Pt2Te in Cmcm was studied in r²SCAN+rVV10, where its C_abs/V of a small sphere in water (400–700 nm) equals 15 μm²/μm³ and its C_abs/V of a small sphere in water (700–1350 nm) equals 4.4 μm²/μm³.
Within r²SCAN+U, LiNiInF6 in P4_2nm is found to have a volume per atom of 11.8 A^3/atom.
Within r²SCAN+U+rVV10, VCl3 in P-1 is found to have a pressure derivative of the band gap of -55.1 meV/GPa, a calculated bandgap volume deformation potential αV of 1.01 eV, a calculated derivative of the smallest direct gap with respect to ln V of 0.75 eV, a logarithmic derivative of the magnetic moment with respect to volume of 0.07 and an incompressibility K of 18.2 GPa.
Within r²SCAN+rVV10, Ca(NH3)(H5BN)2 in P2_1/c is found to have a bulk modulus of 16 GPa.